Simulation summary

When Ga2Pt2ZrSr (space group P-3m1) is calculated with DFT-r2SCAN, the reflectivity at 450 nm is 49 %, the reflectivity at 550 nm is 43 %, the reflectivity at 633 nm is 39 % and the reflectivity at 650 nm is 41 %. We ran DFT-r2SCAN on SnCrLiS4 (space group Imma) and found that its electron density-of-states effective mass is 0.49 m_0, its effective density of states in the conduction band at 300 K is 8.6e+18 cm^-3, its energy distance to the next-lowest conduction band with the same spin orientation is 0.14 eV, its hole effective mass mh* is 2.7 m_0, its hole DOS mass mdh is 4.2 m_0 and its 300 K effective density of valence-band states NV is 2.2e+20 cm^-3.